Computed values

compound	symmetry	theory	remark	ΔE_f [eV/atom]
Ba4Hg2BiAsSb2	Pm	HSE06	-	-0.92
TiLiCsF6	P312, no. 149	r2SCAN	-	-3.52
Cu7Ge	Fm-3m	HSE06	-	-0.01
AuLaSi	Pmma, no. 51	LDA	doubtful: it includes the strain energy of another functional's geometry	-0.76
In2CaO4	Fd-3m, no. 227	SevenNet-l3i5+D3(BJ) (machine-learned potential)	-	-2.09
BiAl2CuSe2	I-4m2, no. 119	r2SCAN	-	-0.41
Al4HgIn3Zn4	I4mm, no. 107	r²SCAN+D3(BJ)	-	0.07
HfScSb	P4/nmm, no. 129	SOGGA	-	-0.73